PBEsol ΔSCF on r²SCAN+rVV10 geometries predicts that a surface Hf atom (bonded to 3 O and 4 F, and to P of the adsorbate; 2.1 Å below the adsorbate-free surface's top heavy atom) beside intact adsorbed PH3 on surface-fluorinated (-111)-oriented monoclinic HfO2 (fluorine areal density 18.3 nm⁻²) (surface coverage 0.76 nm⁻²) (remark: its lab check passed, but had no case like this; the surface is metastable, as it has a lower form; its calibration, in a metal, may not carry over; a bond of the surface opens; less sure for a transition metal in a compound) has a BE(Hf 4f7/2) relative to E_vac of the surface prior to adsorption (single-line experimental calibration) of 24.17 eV.